MoCo (No. 221) was studied in r2SCAN (remark: not the ground state), where its volume equals 13 Å³ per atom.